1. ordered Hf0.5Zr0.5O2 (space group #7), Y_Zr-C_O, polar orthorhombic phase, Hf and Zr in alternate (001) planes, charge 0, spin 1/2, on the O site with 2 Hf and 1 Zr at a mean 2.11 Å, about C1 symmetry, nucleus: Y with 7 O at 2.16 to 2.99 Å and 1 C at 2.52 Å, part of the defect, 2.52 Å from the atom with the most spin: r2SCAN on HSE06 geometries (remark: this charge is never the stable one; the isotropic part lacks core polarization) isotropic HFCC of ⁸⁹Y -38.7 MHz, axial component b of the ⁸⁹Y hyperfine tensor (where A∥ = a + 2b) -4.63 MHz
2. Ga_Si defect near the interface of SiO2 with the polar faces of Al0.25Ga0.75N, 1.8 Å into the amorphous SiO2 from interface 1, the metal face, (0001), of Al0.25Ga0.75N against SiO2, at a site bonded to 4 O, Fermi level at the VBM of Al0.25Ga0.75N, against α-Ga and Si: HSE06 (remark: one site in one model; a hybrid's energy for a metal is a doubtful reference; not checked against measurements) E^f (q = +1) 4.46 eV, E^f (q = 0) 5.20 eV, E^f (q = -1) 6.18 eV
3. HF adsorbed on Co/Si-terminated CoSi2(110): rev-vdW-DF2 F–H bond distance in the adsorbate 0.95 Å
4. OH-terminated α-cristobalite SiO2(101) with 4.9 single Si-OH groups per nm², band of the bend of CH bonded to two C (mixed with the motion of the slab's own bonds; the 8th highest in wavenumber of 8 such; one mode per cell) at the reacting site after the step O-H* + SiPh(OMe)3 → O-SiPh(OMe)2* + MeOH, 1.6 nm² supercell: r2SCAN+rVV10 (remark: the product may have lower forms; less sure, as it couples to atoms that were held) contrib. of named motion to band 51 %